DFT results

[r2SCAN+D3(BJ)] ordered Mg₂Si₀.₅Ge₀.₅O₄ [P3m1]: E_f = -2.80 eV atom⁻¹
[r²SCAN] VZr2Se5S [Cm] (remark: doubtful: it includes the strain energy of another functional's geometry): E_f = -1.31 eV atom⁻¹
[SevenNet-0+D3(BJ) (machine-learned potential)] NaPdO₆Br [P312]: E_f = -0.28 eV atom⁻¹
[PBEsol] B11 TiAu [P4/nmm]: E_f = -0.48 eV atom⁻¹
[N12] RbNa₂TaSe₄ [I-42m]: E_f = -0.92 eV atom⁻¹
[MS0] RbAlGeBr₆ [P312]: E_f = -1.21 eV atom⁻¹
[rev-vdW-DF2] Na2CdSiSe4 [I-4]: E_f = -0.74 eV atom⁻¹
[SevenNet-l3i5+D3(BJ) (machine-learned potential)] AgGa₄AlS₈ [P-42m]: E_f = -0.78 eV atom⁻¹
[MS1] TaZnSi2 [P4/mmm]: E_f = 0.22 eV atom⁻¹
[PET-OMAD-S (machine-learned potential)] orthorhombic VIr: E_f = -0.52 eV atom⁻¹
[PET-OMat-S (machine-learned potential)] MgZr₂N [R-3m]: E_f = -0.92 eV atom⁻¹
[TM] VPtSi [P6₃/mmc] (remark: doubtful: it includes the strain energy of another functional's geometry): E_f = -0.59 eV atom⁻¹